Computed values

According to r2SCAN meta-GGA, Ba2ScRuO6 (Fm-3m) (remark: not the ground state) has a formation energy of -2.77 eV per atom.
According to optB86b-vdW, Ta3NbW2C3 (P3m1) has a formation energy of -0.44 eV per atom.
According to r2SCAN+rVV10, HfPdCuIn (F-43m) has a formation energy of -0.50 eV per atom.
At the optB88-vdW level, Rb2Li2Cd2Se3S (C2) (remark: doubtful: it includes the strain energy of another functional's geometry) shows a formation energy of -1.13 eV per atom.
At the HSE06 hybrid DFT level, TiMo3 (Immm) shows a formation energy of -0.12 eV per atom.
According to DFT (PBEsol), Na2SiTeO6 (R3) has a formation energy of -1.88 eV per atom.
At the AM05 level, CdTa2O6 (Imm2) shows a formation energy of -2.47 eV per atom.
According to DFT (PBEsol), LaHfCu2 (P4/mmm) has a formation energy of -0.08 eV per atom.